r²SCAN gives RuEu₃O₇ (Cmcm, orthorhombic) a m_e* along c of 36 m_0.

r2SCAN+rVV10 predicts that zincalstibite (Zn₂AlSbO₁₂H₁₂) has a m_n* parallel to the (001) plane of 0.43 m_0 and a m_e* along c of 0.70 m_0.

r²SCAN gives AmK₂F₇ (C2/c, monoclinic) a m_e* along c of 17 m_0.

r2SCAN+rVV10 gives TbSmGeCl₂ (P3m1, trigonal) a m_n* parallel to the (001) plane of 0.21 m_0 and a m_e* along c of 0.88 m_0.